Simulation summary

With DFT-LDA, we obtain for rhombohedral PtAu (#166) an E_form of 0.04 eV atom⁻¹. With DD-PBE0, we obtain for trigonal Li2Ti7Nb6O30 (#143) (-4.5% strain along [1-100], no Poisson relaxation) a calculated smallest direct gap of 4.144 eV. With mTASK, we obtain for orthorhombic lutetium fluoride (LuF3) (#59) (at the lattice parameters of LaF3) a calculated smallest direct gap of 9.845 eV. With AM05, we obtain for Heusler TiCu2Al a calculated band-gap energy of 0.00 eV. Calculations on In4SeS (R-3m) (at 4 GPa) with AM05 yield a density of states within about 0.4 eV of the Fermi energy of 0.353 states/eV per atom. Calculations on monoclinic Ga6AlN2As5 (#8) (under uniaxial strain of -1.2% in the [010] direction) with r²SCAN yield a calculated band-gap energy of 0.36 eV. Calculations on Ag6SeO6 (R-3) (-1% biaxial strain in the (11-20) plane) with HSE yield a calculated smallest direct gap of 1.399 eV, a total energy per atom referenced to zero strain of 0.810 meV atom⁻¹ and a mean biaxial stress (tension positive) of -0.711 GPa. With DFT-LDA, we obtain for α-O (C2/m) (at 4.5 GPa) a m_e* of 1.67 m0.